{"compound": "gas-phase reaction BiCl2Br → BiCl2 + Br", "method": "PBE0-D3(BJ)", "Bi-Br distance to the leaving ligand in the reactant [Å]": 2.572, "total Wiberg-Mayer bond order to the leaving ligand": 0.91, "relaxed force constant of the bond that breaks [N/m]": 171, "Bader charge on the leaving ligand in the reactant [e]": -0.45, "electronic dissociation energy to unrelaxed fragments [kJ/mol]": 287}